Calculated properties

Formula & Space group & System & observed & Functional & Remark & Result \\
\hline
HfZr2S6 & R-3 & sheet, 1 layer & - & HSE06+D3 & - & computed direct gap Eg,dir 2.580 eV \\
monoclinic CuAlTe2 (copper aluminum ditelluride) & No. 6 & 2D sheet, 2L & bulk CuAlTe2 (chalcopyrite, I-42d): band gap = 2.06 eV (300 K) & TASK & - & computed direct gap Eg,dir 2.089 eV \\
monoclinic InSb3STe5 & No. 8 & 2D sheet, 3L & - & DFT-LDA & doubtful: the gap is so narrow that the bands may be crossed or inverted & computed direct gap Eg,dir 0.327 eV \\
InGaAlP3 & Cmc21 & - & - & HISS & - & computed direct gap Eg,dir 2.580 eV; hole eff. mass (directional harmonic avg.) 0.338 m_0 \\
trigonal CsKCd2P2 & No. 164 & - & - & HSE06 hybrid DFT & - & computed direct gap Eg,dir 1.006 eV \\
HgGa2Se2 & - & film, in (010) orientation,, thickness ≈ 9 Å, indexed as {11-20} in the underlying hexagonal cell & - & DFT-LDA & - & computed direct gap Eg,dir 0.717 eV \\
monoclinic CuIn2Se3Cl & No. 8 & (010) surface plane, film thickness 8.2 Å & - & r2SCAN meta-GGA & - & computed direct gap Eg,dir 0.712 eV \\
orthorhombic WMoSeTe3 & No. 31 & - & - & HSE06 hybrid DFT & - & computed direct gap Eg,dir 1.300 eV; hole eff. mass (directional harmonic avg.) 1.305 m_0 \\
monoclinic Hf4PtS10 & No. 12 & - & - & vdW-DF-C09 & - & computed direct gap Eg,dir 1.175 eV \\
perovskite strontium hafnium sulfide & No. 62 & (100) surface plane, film thickness 14.1 Å & - & HSE06 hybrid DFT & - & computed direct gap Eg,dir 2.621 eV \\
monoclinic Ga2AlBAs4 & No. 8 & (010) surface plane, film thickness 3.8 Å & - & HSE06 hybrid DFT & - & computed direct gap Eg,dir 2.531 eV \\
monoclinic SrPSe3 & No. 14 & (100) surface plane, film thickness 11.5 Å & - & HSE12 & - & computed direct gap Eg,dir 3.333 eV \\
monoclinic CaV2O6 (calcium metavanadate) & No. 15 & (110) surface plane, film thickness 14.0 Å & - & HSE12 & - & computed direct gap Eg,dir 5.137 eV \\
tetragonal Li2TlAsS4 & No. 121 & (100) surface plane, film thickness 16.5 Å & - & GGA-PBEsol & - & computed direct gap Eg,dir 1.301 eV \\
InGa2P3 & C2/m & (100) surface, 17.9 Å film & - & GGA-PBEsol & - & computed direct gap Eg,dir 0.583 eV \\
Nb2W2O11 & R-3m & sheet, 1 layer & - & HSE06+D3 & - & computed direct gap Eg,dir 3.847 eV \\
hexagonal BiSF & No. 186 & (11-20) surface plane, film thickness 6.0 Å & - & GGA-PBEsol & - & computed direct gap Eg,dir 2.114 eV \\
NaSnF2Br & P21/m & - & - & r2SCAN meta-GGA & - & computed direct gap Eg,dir 3.666 eV \\
rhombohedral MgHfN2 & No. 166 & (10-10) surface plane, film thickness 3.7 Å & - & HSE06 hybrid DFT & - & computed direct gap Eg,dir 1.743 eV \\
BaCa3Se4 & P4/mmm & - & - & HSE06 hybrid DFT & - & computed direct gap Eg,dir 2.839 eV; hole eff. mass (directional harmonic avg.) 0.426 m_0 \\
KCl3 & P-1 & (001) surface, 15.2 Å film & - & HSEsol & - & computed direct gap Eg,dir 3.700 eV \\
trigonal MgYCuP2 & No. 156 & (11-20) surface plane, film thickness 8.0 Å & - & HSE06 hybrid DFT & - & computed direct gap Eg,dir 1.755 eV \\
Ba2CaS3 & Immm & - & - & N12-SX & - & computed direct gap Eg,dir 3.359 eV \\
rhombohedral SrTiO3 (strontium titanate) & No. 148 & (11-20) surface plane, film thickness 10.7 Å & bulk SrTiO3 (cubic perovskite, Pm-3m): smallest direct gap = 3.75 eV & HSE06 hybrid DFT & - & computed direct gap Eg,dir 5.242 eV \\